{"formula": "SrZn", "sg": "Pm-3m", "xc": "r2SCAN meta-GGA", "CIELAB lightness": 83, "CIE 1976 a* coordinate": 0.00, "CIELAB b* (+ yellow, − blue)": -1, "chroma C*": 1}